DFT results

Within DFT-LDA, trigonal Sc2Ge2Te5 (#164) (+2.4% biaxial strain in the (0001) plane) is found to have a calculated lowest direct bandgap of 0.733 eV.
TaPO (P21/c) was studied in MACE-MPA-0 (machine-learned potential) (remark: doubtful: it relaxed to a cell whose proportions differ from the given one's by over 8%; without LO-TO splitting), where its highest optical phonon frequency at Γ equals 420 1/cm.
Li2PdIn (F-43m) was studied in SevenNet-l3i5 (machine-learned potential), where its mean atomic volume equals 17 A^3/atom.
orthorhombic Ba3HfZr2O9 (#65) (+3% biaxial strain in the (001) plane, other dimensions held) was studied in HSE06@PBE, where its calculated lowest direct bandgap equals 5.172 eV.
tetragonal CSi7 (#115) was studied in GFN1-xTB (tight binding), where its mean atomic volume equals 19 A^3/atom.
Within PBE+D3(BJ), hexagonal InGaS2 (#187) (on the lattice of InGaSe2) (remark: without LO-TO splitting) is found to have a highest optical phonon frequency at Γ of 299 1/cm.
Ni2Cu5 (R-3m) (-1.2% biaxial strain in the (0001) plane) was studied in MEAM (force field), where its mean atomic volume equals 11 A^3/atom.
Within GGA-PBEsol, HfNb2N3 (P-3m1) (on the lattice of HfZr2N3) is found to have a mean nearest-neighbor separation of 2.261 Å and a Nb-site bond length averaged over the 6 nearest neighbours of 2.269 Å.
rhombohedral LiBiO3 (#167) (-3% biaxial strain in the (0001) plane) was studied in GGA-PBEsol (remark: doubtful), where its hole eff. mass (directional harmonic avg.) equals 2.573 m_0.
HgZnSiTe4 (I-4) was studied in PET-OMAD-S (machine-learned potential), where its G_VRH equals 13.39 GPa, its E_VRH equals 34.58 GPa, its second-order elastic constant C11 equals 41.56 GPa, its second-order elastic constant C12 equals 13.99 GPa, its second-order elastic constant C13 equals 25.08 GPa and its second-order elastic constant C33 equals 38.85 GPa.
C54 TiSi2 (at 1.5 GPa) was studied in GGA-PBE, where its N(E) within ~0.2 eV of E_F equals 0.365 states/eV per atom.
Within r2SCAN meta-GGA, CoRh2O4 (Fd-3m) (+2% biaxial strain in the (001) plane, other dimensions held) is found to have a magnetic moment of 0.0 μ_B/atom.
tetragonal TaSbSe5 (#107) was studied in GGA-PBE, where its mean atomic volume equals 47 A^3/atom.
monoclinic Mn3FeP4 (#6) (+1.5% biaxial strain in the (010) plane) was studied in GGA-PBE, where its longest Fe bond length in the first coordination shell equals 2.378 Å and its perpendicular strain ε_⊥ along the (010) normal equals -2.288 %.
Within GW (G0W0 from PBE), rhombohedral ScAl2GaO6 (#146) is found to have a calculated VBM–CBM gap of 6.7 eV.
Within LAK, orthorhombic HfV2Si6 (#21) is found to have a N(E) within ~0.2 eV of E_F of 0.275 states/eV per atom.